According to DFT-r2SCAN, an O atom (bonded to 1 In and 2 Ga; 2.96 Å from the defect) at an O vacancy holding two H (charge +2; as one H on metal and a hydroxyl; the missing O was bonded to 2 In and 1 Ga; nearest metals Ga at 1.8 Å, In at 2.1 Å, In at 3.0 Å, Ga at 3.7 Å and Ga at 3.7 Å) in amorphous InGaZnO₄ (remark: such values missed their lab check; a learned potential made the glass) has a quadrupole coupling C_Q of ¹⁷O of 5.18 MHz and a field-gradient asymmetry η of 0.52.

At the HSE06 on r²SCAN geometries level, an O atom (bonded to 1 In and 3 Zn; 3.33 Å from the defect) at an O vacancy (charge +2; the missing O was bonded to 2 In, 1 Ga and 1 Zn; nearest metals Ga at 2.1 Å, In at 2.3 Å, Zn at 2.5 Å, In at 2.7 Å and Ga at 3.6 Å) in amorphous In-Ga-Zn-O (In:Ga:Zn = 1:3:2) (remark: such values missed their lab check; a learned potential made the glass; includes a lasting rearrangement of the glass; the sign means little, as η is near 1) shows a quadrupole coupling C_Q of ¹⁷O of -1.93 MHz.

According to DFT-r2SCAN, an O atom (bonded to 3 In and 1 Zn; 3.18 Å from the defect) at interstitial H (charge +1; as a hydroxyl; nearest metals Ga at 2.4 Å, Zn at 2.6 Å, Zn at 2.8 Å, Ga at 2.8 Å and In at 3.0 Å) in amorphous In-Ga-Zn oxide (In:Ga:Zn = 1:1:2) (remark: such values missed their lab check; a learned potential made the glass) has a quadrupole coupling C_Q of ¹⁷O of 2.70 MHz and a field-gradient asymmetry η of 0.57.